MoSTe, nanosheet, bilayer, 0° twist, Te at the hollow site
functional: LDA
remark: doubtful
work function: 6.1 eV

VTeSe, nanosheet, 2L, θ = 180°, Se-over-hollow registry
functional: vdW-DF
remark: doubtful
work function: 4.8 eV